- cristobalite-like GeSe2 (I-42d), tellurium atom occupying a selenium lattice site: DFT-HSE06 nearest-neighbour Te–Ge distance, charge state +1 2.62 Å, Te displacement from the ideal lattice site, charge state +1 0.35 Å, nearest-neighbour Te–Ge distance, charge state 0 2.55 Å, Te displacement from the ideal lattice site, charge state 0 0.19 Å, nearest-neighbour Te–Ge distance, charge state -2 2.55 Å, Te displacement from the ideal lattice site, charge state -2 0.60 Å